Pt2Pd4GeSi2 (P1) | DFT-LDA | DOS within ~0.4 eV of E<sub>F</sub> 0.226 states/eV per atom
Ca<sub>3</sub>LaPd<sub>4</sub> (P4/mmm), Y<sub>Ca</sub> (next to 6 Ca and 8 Pd), 1 out of 12 | r²SCAN+SOC | DOS within ~0.4 eV of E<sub>F</sub> 0.379 states/eV per atom